{"compound": "Br–Nb pair (neutral atoms, isolated)", "system": "lowest-lying state found, measured from the free-atom dissociation limit", "method": "scalar-relativistic CCSD(T)", "remark": "not checked against measurements", "V(r = 0.4 Å) [eV]": 4208.1, "V(r = 0.45 Å) [eV]": 3061.1, "V(r = 0.5 Å) [eV]": 2225.3, "V(r = 0.6 Å) [eV]": 1184.4, "V(r = 0.7 Å) [eV]": 688.2, "V(r = 0.8 Å) [eV]": 428.7}
{"compound": "calcium-doped tetragonal HfO2 (P42/nmc), 3.12% of cation sites, with O vacancies on 1.56% (compensating) plus 1.56% (uncompensated) of O sites", "system": "fully relaxed, single Hf31CaO62 SQS", "method": "r2SCAN+rVV10", "remark": "the tetragonal cell is distorted, and is tetragonal only on average", "volume per cation [Å3]": 33.12}
{"compound": "gaseous BHI⁺", "system": "singlet, cation of: hydridoiodoboron", "method": "ωB97X-D3(BJ)", "distance between B and H [Å]": 1.176, "distance between B and I [Å]": 1.933, "H–B–I angle [degrees]": 180}
{"compound": "product complex of the gas-phase silylation Mo(N(CH3)2)4 + SiH4 → Mo(N(CH3)2)3(SiH3) + HN(CH3)2", "system": "singlet state", "method": "ωB97M-V//ωB97X-D3(BJ)", "remark": "not checked against measurements", "relative enthalpy at 298 K (vs. separated reactants) [kJ/mol]": 24.5}
{"compound": "deposition of MoSi2(s) from MoI4(g) and 6 SiH2I2(g), releasing 4 SiI4(g) and 6 H2(g)", "method": "r2SCAN+rVV10//rev-vdW-DF2", "remark": "this method missed its lab check, putting depositions too far uphill", "ΔE_rxn (electronic) [eV]": -3.09, "reaction free energy at 200 °C with each gas at 1 bar [eV]": -3.96, "reaction free energy at 300 °C with each gas at 1 bar [eV]": -4.11, "reaction free energy at 400 °C with each gas at 1 bar [eV]": -4.27}
{"compound": "Mo(110) (clean surface)", "system": "tricarbonyl(cycloheptatriene)molybdenum adsorbed on a full inhibitor layer of butanethiol (bound by BuSH → C4H9S* + ½ H2; 5.9 per nm²), lateral cell area: 1.54 nm²", "method": "transition-state theory on optB88-vdW//r2SCAN+rVV10", "remark": "not checked against measurements; with estimated vibrations", "log10 of the first-order rate constant for molecular desorption in s⁻¹ at 150 °C": 12.0}
{"compound": "a-InGaZnO4 (low density, 5.53 g/cc)", "system": "O atom (neighbours In at 2.04 Å (which has 4 O), In at 2.13 Å (5 O), In at 2.16 Å (6 O)), quenched structure 7, no defects", "method": "LAK ΔSCF on r2SCAN geometries", "remark": "not checked against measurements; a learned potential made the glass", "O 1s core-level shift (CLS) from the mean O binding energy in the pristine film [eV]": -0.33}
{"compound": "bimolecular surface reaction of Al(CH3)3Cl and RuCl3 adsorbates to Al(CH3)2Cl and Ru(CH3)Cl3 adsorbates on the (0001) face of ruthenium", "method": "RPBE//rev-vdW-DF2", "remark": "this method puts whole depositions too far uphill; a bond is so stretched that an adsorbate may be little more than its pieces", "reaction energy with each species adsorbed separately [eV]": 0.11}
{"compound": "freestanding (101)-oriented HfO2 thin film 8 cation layers thick, cut from the ferroelectric orthorhombic Pca2_1 phase", "system": "polar c axis, 1×2 supercell, 1 OH⁻ adsorbed on the positive surface and as many H⁺ on the negative surface per 73 Å² cell", "method": "r2SCAN+rVV10", "remark": "not checked against measurements", "interlayer spacing between cation layers 1 and 2 (numbered from the positively polarized surface) [Å]": 1.516, "interlayer spacing between cation layers 2 and 3 (numbered from the positively polarized surface) [Å]": 1.946, "interlayer spacing between cation layers 3 and 4 (numbered from the positively polarized surface) [Å]": 1.809, "interlayer spacing between cation layers 4 and 5 (numbered from the positively polarized surface) [Å]": 1.824, "interlayer spacing between cation layers 5 and 6 (numbered from the positively polarized surface) [Å]": 1.813, "interlayer spacing between cation layers 6 and 7 (numbered from the positively polarized surface) [Å]": 1.930}
{"compound": "bare Ru(0001) vs. a-HfO2 (6.7 OH/nm²)", "system": "initial uptake of HfI4 after the inhibitor butylphosphonic acid (100 Pa; a full layer wherever it stays), precursor partial pressure 10 Pa", "method": "transition-state theory on rev-vdW-DF2//r2SCAN+rVV10 (no better than guessing on published processes)", "remark": "this method missed its lab check on sticking probabilities; first steps on ideal surfaces, not a film's selectivity; one patch of a glass that a learned potential made; this approach missed its lab check on selectivity; uptake on HfO2 is rough; uptake on Ru(0001) may be too low", "log10 of the relative uptake rate on Ru(0001) versus HfO2 at 150 °C": -43.4, "log10 of the relative uptake rate on Ru(0001) versus HfO2 at 250 °C": -35.1}
{"compound": "initially bare W(110), after adsorbing 4.7 H per nm²", "system": "0.85 nm² cell", "method": "r2SCAN+rVV10", "broken back-bond count per simulation cell": 0.0}
{"compound": "splitting of a free ZrOCl molecule into neutral ZrCl and O fragments", "method": "PBE0-D3(BJ)//ωB97X-D3(BJ)", "remark": "not checked against measurements; a ground state's spin is unsure", "BDE at 0 K [eV]": 7.63}